Calculations on tetragonal CaCeP₂ [I4₁/amd] with PBEsol yield a PBEsol energy gap between non-f states at the valency found in the Hubbard-I limit of 0.0 eV.